[HSE06] SnSe₅ in No. 12, (001) surface, terminated by Se over Sn, from the bulk band edges: VBM depth below vacuum = 6.42 eV
[r2SCAN] Sc₅As₄Se in No. 71: formation energy per atom = -1.68 eV per atom
[r²SCAN with HSE06 band edges] LiMg2RuH7 in P63/mmc, interstitial Ru, in equilibrium with the phases into which the crystal would decompose: defect formation energy at the valence band maximum (q = +4) = -6.62 eV, defect formation energy at the valence band maximum (q = +3) = -4.09 eV, defect formation energy at the valence band maximum (q = +2) = -2.73 eV, defect formation energy at the valence band maximum (q = +1) = 0.05 eV, defect formation energy at the valence band maximum (q = 0) = 3.36 eV, defect formation energy at the valence band maximum (q = -1) = 7.27 eV
[r²SCAN with HSE06 band edges] Ag₂MgGeS₄ in No. 82, fluorine at the sulfur position, at the allowed chemical potentials that minimize its formation energy (remark: further charges may be stable): formation energy for EF in the middle of the band gap = 1.74 eV
[r²SCAN+U+rVV10] Ti₃TeCl₇ in No. 156: layer exfoliation energy = 10.0 meV/Å^2, energy of exfoliation = 41 meV per atom, interlayer binding energy for an energetically more favourable stacking = 10.6 meV/Å^2
[r²SCAN+rVV10] α-cesium chloride in No. 221, (321) surface, terminated by CsCl over CsCl, from the bulk band edges: electron affinity = 0.27 eV
[r²SCAN+rVV10] C₁₀H₈CoN₆O₄S₂ in No. 2: distance to the convex hull = 480 meV per atom, atomisation energy per atom = 4.76 eV per atom, calculated density = 1.97 g cm⁻³
[r²SCAN+rVV10] Pd(AsF₆)₂ in No. 2, (012̄) surface, terminated by half a layer of F over half a layer of F, half a layer of PdAs₂, half a layer of F, half a layer of F and 2 F: atom-projected moment m of the Pd atoms closest to the surface = 1.45 Bohr magnetons
[r2SCAN] RhIn₀.₅Mn₀.₅ in No. 221, randomly substituted solid solution: formation energy per atom = -0.49 eV per atom
[HSE06] La₀.₂₅Y₀.₇₅ScO₃ in No. 62, randomly substituted solid solution: calculated band gap = 6.09 eV
[r²SCAN with HSE06 band edges] BeCdSi₂P₄ in No. 82, missing phosphorus atom, at the allowed chemical potentials that minimize its formation energy: formation energy for EF in the middle of the band gap = 1.92 eV
[r2SCAN] Pt0.75Sc2.25In in Pm-3m, random alloy (remark: The cell didn't keep the structure that is given, since its atoms moved up to 2.8 Å from their sites and it was strained by 13%, so its values are those of a distorted form): ΔE_mix = -296.1 meV per atom, regular solution parameter Ω = -2.106 eV per shared site, net spin magnetic moment per atom = 0.02 μB per atom, calculated density = 6.90 g cm⁻³, volume in excess of the Vegard's law prediction = 5.1 %
[r2SCAN] ZrSiO4 in I41/amd, F on O's site next to N on O's site (remark: the host may rearrange around F_O–N_O(-2)): ε(0/2-) − Ev = 5.00 eV
[r2SCAN] Sr₅Ge₂N₆ in No. 15, (111̄) surface, terminated by Sr over N: calculated band gap energy at the crystal face = 1.24 eV
[HSE06] scheelite-type calcium selenate, (001) surface, terminated by 2 O over CaSe, from the bulk band edges: electron affinity = 3.22 eV
[r²SCAN+U] Ba₆Ni₅O₁₅ in No. 155, (011̄2) surface, terminated by O over Ni: surface energy γ = 1.11 J/m2
[r²SCAN with HSE06 band edges] K₂LiGaF₆ in No. 225, antisite lithium on the potassium sublattice: ε(+/0) − Ev = 1.75 eV, Ec − ε(+/0) = 7.28 eV, ε(0/2-) − Ev = 8.03 eV, Ec − ε(0/2-) = 0.99 eV
[r2SCAN] Cu₂Hg₀.₅Mn₀.₅SnS₄ in No. 121, randomly substituted solid solution: formation energy per atom = -0.49 eV per atom
[r2SCAN] brownmillerite dicalcium aluminate, neutral missing oxygen atom, Wyckoff 8c, x = 0.14, y = 0.06, z = 0.48, oxygen-rich: energy of formation with atoms fixed at their unrelaxed positions = 6.71 eV, Δμ_tot = 0.0 Bohr magnetons
[r2SCAN] chlorate of potash in No. 62, (100) surface, terminated by O over Cl: occupied surface-state energy relative to the VBM = 0.12 eV, directionally averaged tensile surface stress = 0.2 N/m
[r2SCAN] Zr₅TaN₆ in No. 12, (131) surface, terminated by Zr₅TaN₆ over Zr₅TaN₆: electron work function = 2.30 eV
[r2SCAN] YIrSi3 in I4mm, (001) surface, ending in half a plane of Y over Si: electron work function = 3.66 eV
[HSE06] β-silicon nitride, carbon at the silicon position paired with a missing silicon atom (remark: C_Si–v_Si(+2) can rearrange into a lower defect; the host may rearrange around C_Si–v_Si(+2); C_Si–v_Si can rearrange into a lower defect): total spin moment for q = +2 = 2 Bohr magnetons
[r²SCAN+U] Sr₃Fe₂O₅ in No. 71, (011) surface, terminated by half a layer of Sr over O, Sr and O: Sr surface-atom displacement along the outward normal, referenced to the slab center = -0.08 Å